Q: What does r2SCAN+SOC give for monoclinic Ca2SnO2Se2 (C2/m, monoclinic)?
A: The spin splitting ΔE_VB is 0.00 meV, the valence-band spin-splitting coefficient α is 0.00 eV Å, the conduction band spin-splitting energy is 0.00 meV and the k-linear conduction-band spin-splitting coefficient is 0.00 eV Å.

Q: What does r²SCAN give for orthorhombic Ni2CuGa (Pmmn, orthorhombic)?
A: The Ni 3d projected DOS at the Fermi level (states/eV per Ni atom) is 0.51, the Cu 3d projected DOS at the Fermi level (states/eV per Cu atom) is 0.13, the Ga 4s projected DOS at the Fermi level (states/eV per Ga atom) is 0.045 and the Ga 4p projected DOS at the Fermi level (states/eV per Ga atom) is 0.30.

Q: What does r2SCAN+rVV10 give for rhombohedral TlSrSBr (R3m, rhombohedral)?
A: The enthalpy of formation is -1.68 eV per atom.

Q: What does r2SCAN shifted to the HSE06 gap give for tetragonal Sr11(CN2)2N6 (P42/mnm, tetragonal)?
A: The long-wavelength limit of the optical refractive index n_∞ is 2.28, the electronic contribution to the dielectric constant is 5.21, the RI at 589 nm is 2.67, the birefringence in the long-wavelength limit is 0.171, the birefringence (λ = 589 nm) is 0.283 and the direct absorption onset at α = 1 μm⁻¹ is 1.83 eV.